DFT results

formula & symmetry & system & theory & remark & surface energy σ [J/m²] \\
\hline
Ru6Pt intermetallic & R-3m, #166 & (11-20)-oriented surface, film 4.0 angstroms in thickness & optB88-vdW & doubtful: it includes the strain energy of another functional's geometry & 2.86 \\
niobium carbide Nb3C2 & R-3c, #167 & (0001)-oriented surface, film 15.0 angstroms in thickness & hybrid DFT (HSE06) & doubtful: it includes the strain energy of another functional's geometry & 3.48 \\
Mg5VRh6 & Cmmm & (010) surface, 19.4 Å film & rev-vdW-DF2 & doubtful: it includes the strain energy of another functional's geometry & 1.61 \\
Zr4AuAg & P4/mmm & (110) surface, 6.9 Å film & r2SCAN+D3(BJ) & - & 2.12 \\
Ti5Ta & P-62m & (10-10) surface, 4.3 Å film & EAM (force field) & - & 1.48 \\
zirconium gold germanide Zr2AuGe2 & P4/mbm, #127 & (100)-oriented surface, film 6.8 angstroms in thickness & HISS & doubtful: it includes the strain energy of another functional's geometry & 1.76 \\
Sr4Mg3Ag intermetallic & P4/mmm, #123 & (110)-oriented surface, film 8.6 angstroms in thickness & r2SCAN+rVV10 & - & 0.62 \\
Pt2NiCu9 intermetallic & P-3m1, #164 & (0001)-oriented surface, film 18.8 angstroms in thickness & hybrid DFT (HSE06) & doubtful: it includes the strain energy of another functional's geometry & 1.30 \\